First-principles data

LAK ΔSCF on r2SCAN geometries predicts that a metal with a share of the trapped electrons at interstitial H (charge -1; with two electrons trapped on metals) in a-InGaZnO4 (cooling rate 270 K/ps) (remark: not checked against measurements; a learned potential made the glass; some sites may ionize in a larger cell; some sites aren't minima in HSE06; some sites include a lasting rearrangement of the glass; most sites are probably less stable than at charge +1) has an In 3d ΔBE spread (1σ over the 35 selected sites that are In) of 0.26 eV.